Sb4S3Se3 [Pmn21], sheet, 2 layers
functional: PBE+D3(BJ)
energy of cleavage: 0.56 J/m^2

zinc-blende HfC
functional: PBEsol
calculated minimum direct band gap: 0.185 eV

tetradymite-type Bi2SeTe2 [R-3m], sheet, 3 layers
functional: r2SCAN
calculated band gap: 0.71 eV
experimental value: bulk Bi2SeTe2 (R-3m): band gap = 0.3 eV

MgZnSe2 [P3m1], Br substituting for Se (next to 4 Mg), 1 in 16
functional: PBE
a: 4.180 Å
c-axis lattice parameter: 13.64 Å
mean dopant-site bond length (CN = 4): 2.787 Å
change in cell volume per atom: 2.268 %

Zr$_{3}$Si$_{3}$N$_{8}$ [R3, No. 146], neutral V$_{\mathrm{Zr}}$ defect, 28-atom cell, from the pure elements
functional: RPBE
remark: doubtful: it includes the strain energy of another functional's geometry
defect formation energy: 10.08 eV

(110)-oriented PtNiCuZn surface [Pmm2, No. 25], 6.5 Å film
functional: PBE
electron work function: 4.99 eV

(010)-oriented PtPdGe$_{2}$ surface [P2$_{1}$/m, No. 11], 3.6 Å film
functional: PBE
electron work function: 4.84 eV

Ag6AsPS6 [R3]
functional: PBEsol
remark: doubtful: the cell and its end members may not have kept one structure
alloy formation enthalpy from the R3c parent compounds Ag$_{3}$AsS$_{3}$ and Ag$_{3}$PS$_{3}$: -0.528 meV atom⁻¹

FeSiAs [F$\bar{4}$3m, No. 216], neutral As$_{\mathrm{Si}}$ defect, 24-atom cell, from the pure elements
functional: PET-OMat-S (machine-learned potential)
defect formation energy: 0.38 eV

Hf$_{3}$CN$_{2}$ [P$\bar{3}$m1, No. 164], Pb$_{\mathrm{Hf}}$ defect (site 2 of 3), 5.56% Pb
functional: PBEsol
density of states N(E) averaged over approximately E$_{F}$ ± 0.4 eV: 0.252 states/eV per atom

Cs$_{2}$NF, slab model of the (100) surface, about 7 Å thick (on the ordered crystal's own axes), with Na for the outermost Cs
functional: PBEsol
electron work function: 1.22 eV

Mg6S3Te2Se [P31m], (10-10) surface, 19.2 Å film
functional: SCAN
VBM depth below vacuum: 6.19 eV

ordered GaSb$_{0.4}$P$_{0.4}$As$_{0.2}$ [Pm, No. 6]
functional: PBEsol
ρ$_{calc}$: 5.096 g/cc
mean nearest-neighbour (NN) spacing: 2.445 Å
a: 7.043 Å
b-axis lattice constant: 4.077 Å
c-axis lattice parameter: 16.71 Å
cell angle beta (conventional cell): 98.13 °

MgHg4S5 [I-4m2]
functional: LDA
calculated E$_{LUMO}$ − E$_{HOMO}$: 0.000 eV

YScInN$_{3}$, slab model of the (010) surface, about 7 Å thick (on the ordered crystal's own axes), with Lu for the outermost Y
functional: PBE
mean nearest-neighbour (NN) spacing: 2.281 Å
vertical height h between the lowest and highest atoms: 4.722 Å
distance from a substituted site to the nearest host atom in the film: 2.254 Å

HfSn3O8 [C222], neutral Hf interstitial, 36-atom cell, from the pure elements
functional: PET-OMat-S+D3(BJ) (machine-learned potential)
defect formation energy: -0.06 eV